DFT results

| Crystal | Space group | Theory | Result |
|---|---|---|---|
| ZnGeN2 | R3m, #160 | DFT-PBEsol | theoretical density 5.968 g/cm^3; average nearest-neighbor distance 1.880 Å; a-axis lattice constant 3.186 Å; unit-cell parameter c 15.76 Å; average distance from the Ge site to its first coordination shell 1.795 Å |
| Fe4PtNi3 | I4/mmm, #139 | DFT-PBEsol | theoretical density 10.71 g/cm^3; average nearest-neighbor distance 2.524 Å; a-axis lattice constant 5.049 Å; unit-cell parameter c 7.234 Å; average distance from the Pt site to its 12 nearest neighbors 2.536 Å |